formula; system; theory; remark; result
Si0.5Ge0.5(100), with OH on each dimer's Si and H on its Ge, on alternate sides of the row; Cl atom (bonded to Si of the surface) of reacted Cl2 (split into Cl (on Ge) and Cl (on Si)), coverage 0.82 per nm²; r2SCAN+rVV10; "one random arrangement of the alloy; other products may be lower"; "Cl–Si bond length to the surface 2.08 angstrom; height above the topmost non-hydrogen atom of the adsorbate-free surface -0.1 angstrom"
NH2/H-terminated AlN(10-10) (one NH2 on each top-layer Al, one H on each top-layer N); "Cl atom (bonded to Si; accepting an H bond from N; one of 2 alike) of intact adsorbed SiH2Cl2, coverage 1.08 per nm²"; r2SCAN+rVV10; partly dissociated, with a bond stretched by over 18%; "d(Cl–Si) 2.44 angstrom; d(H···A) of the H-bond accepted from N 2.30 angstrom; height above the topmost non-hydrogen atom of the adsorbate-free surface 1.4 angstrom"
clean CoSi2(111) with the surface stacking sequence Si/Co/Si; "Cl atom (bonded to Si and Co of the surface; one of 2 alike) of intact adsorbed SnCl4, coverage 0.91 per nm²"; r2SCAN+rVV10; "partly dissociated, with a bond stretched by over 18%; at best metastable, as a reacted form is lower"; "Cl–Si bond length to the surface 2.27 angstrom; Cl–Co bond length to the surface 2.47 angstrom; height above the topmost non-hydrogen atom of the adsorbate-free surface 1.8 angstrom"
bare monoclinic ZrO2(-111); "Cl atom (in CH3Cl2Si; bonded to Si, and to Zr of the surface; one of 2 alike) of reacted SiMeCl3 (split into CH3Cl2Si (on O and Zr) and Cl (on Zr)), coverage 0.75 per nm²"; r2SCAN+rVV10; other products may be lower; "d(Cl–Si) 2.09 angstrom; Cl–Zr bond length to the surface 3.03 angstrom; height above the topmost non-hydrogen atom of the adsorbate-free surface 1.7 angstrom"
bare NiSi(010), in the setting Pnma, whose b is the shortest axis; Cl atom (bonded to Si of the surface) of reacted WCl5 (split into Cl4W (on Ni and Si) and Cl (on Si)), coverage 0.89 per nm²; r2SCAN+rVV10; "the thin slab distorts; the surface is metastable, as it has a lower form; other products may be lower"; "Cl–Si bond length to the surface 2.08 angstrom; height above the topmost non-hydrogen atom of the adsorbate-free surface 2.0 angstrom"